{"compound": "Ba4O10Sc3", "space_group": "#139", "method": "DFT-r2SCAN", "logarithmic volume derivative of the magnetic moment": 0.27, "bulk modulus −V(∂P/∂V) [GPa]": 111}
{"compound": "Cu3Pd2Pt2", "space_group": "#12", "method": "DFT-r2SCAN", "Pd 4d projected DOS at the Fermi level (states/eV per Pd atom)": 0.98, "Pt 5d projected DOS at the Fermi level (states/eV per Pt atom)": 1.08, "Cu 3d projected DOS at the Fermi level (states/eV per Cu atom)": 0.34}
{"compound": "LaGdO2Br2", "space_group": "P4mm", "method": "r2SCAN+rVV10", "hole effective mass m_h* in the (001) plane [m_0]": 2.1, "m*_h,∥c [m_0]": 1.3}
{"compound": "Ca2Rh3O8", "space_group": "C2/m", "method": "DFT-r2SCAN", "density-of-states mass of conduction electrons [m_0]": 10, "effective density of states for electrons at T = 300 K [cm⁻³]": 8e+20, "ΔE to next CB (same spin) [eV]": 0.01, "effective mass (holes) [m_0]": 4.1, "m_h* (DOS) [m_0]": 6.1, "effective density of states in the valence band at 300 K [cm⁻³]": 3.8e+20}
{"compound": "Pt2YZn", "space_group": "#166", "method": "DFT-r2SCAN", "bare Drude plasma energy [eV]": 5.30, "smallest principal Drude plasma energy ħω_p [eV]": 3.89, "lowest plasmon energy [eV]": 12.40, "plasmonic FOM (−Re ε/Im ε) at 633 nm": 0.41, "solar absorptance of an opaque sample [%]": 36, "luminous transmittance T_lum for a 10 nm thin film [%]": 30}
{"compound": "BZr2", "space_group": "#12", "method": "DFT-r2SCAN", "spectral width of the hyperbolic regime [eV]": 0.00, "avg. Im ε_inter for λ from 800 to 2500 nm": 45}
{"compound": "InRh3Te5", "space_group": "#10", "method": "DFT-r2SCAN", "barycentre of the filled part of the Te 5s band referenced to the Fermi energy [eV]": -12.26, "n(Te 5p) per atom summed over filled states": 4.0, "barycentre of the filled part of the Te 5p band referenced to the Fermi energy [eV]": -4.11}
{"compound": "GeRh2SiSr", "space_group": "#107", "method": "DFT-r2SCAN", "atomic volume [Å3/atom]": 18.5}
{"compound": "CsPaPo3", "space_group": "Pm-3m", "method": "r2SCAN+rVV10", "effective mass of electrons [m_0]": 12.00}
{"compound": "Ag5Zn", "space_group": "P4/mmm", "method": "DFT-r2SCAN", "remark": "metallic, and in good metals electrons carry most of the heat", "κ_e (Wiedemann–Franz, 300 K) [W m-1 K-1]": 220, "Pugh's ratio B/G": 3.63, "longitudinal speed of sound [km s⁻¹]": 3.78, "sound velocity v_T (shear mode) [km s⁻¹]": 1.70, "Debye velocity [km s⁻¹]": 1.92, "θ_D [K]": 223, "minimal lattice thermal conductivity (k_min) [W m-1 K-1]": 0.61}
{"compound": "Ni2TcU", "space_group": "#123", "method": "DFT-r2SCAN", "enthalpy of formation [eV/atom]": -0.23}
{"compound": "AlGa2Rh", "space_group": "#63", "method": "DFT-r2SCAN", "density of electronic states at ε_F [per eV per atom]": 0.28}
{"compound": "CuCrP2S6", "space_group": "P21/c", "method": "r2SCAN+rVV10", "average atomic basin volume of copper from Bader analysis [Å3]": 14.8, "average atomic basin volume of chromium from Bader analysis [Å3]": 10.2, "average atomic basin volume of phosphorus from Bader analysis [Å3]": 11.1, "average atomic basin volume of sulfur from Bader analysis [Å3]": 25.0}
{"compound": "Ni2InP", "space_group": "Pmmn", "method": "DFT-r2SCAN", "reflectance at 450 nm [%]": 49, "reflectance at 550 nm [%]": 55, "reflectance at 633 nm [%]": 55, "reflectance at 650 nm [%]": 55}
{"compound": "Cs4NpS4", "space_group": "I-42m", "method": "r2SCAN+rVV10 shifted to the HSE06 gap", "direct absorption edge (α = 1 μm⁻¹) [eV]": 2.96, "calculated onset energy in excess of the band gap E_g [eV]": 0.03, "direct absorption edge (α = 10 μm⁻¹) [eV]": 3.46, "direct optical absorption coefficient α at λ = 589 nm [per μm]": 0.00, "ideal solar cell efficiency for a 0.5 μm thick absorber with direct absorption only [%]": 3.8}
{"compound": "CsBiZnTe3", "space_group": "Cmcm", "method": "r2SCAN shifted to the HSE06 gap + SOC", "refractive index at 589 nm for light polarized along a": 4.12, "b-axis refractive index at 589 nm": 3.55, "refractive index at 589 nm for light polarized along c": 2.69}